Computed values

the reaction Mo(C6H6)2(g) + 6 O2(g) → Mo(s) + C6H6(g) + 6 CO2(g) + 3 H2(g); ωB97M-V with measured sublimation enthalpies (remark: this method missed its lab check); ΔHr at 298 K -26.80 eV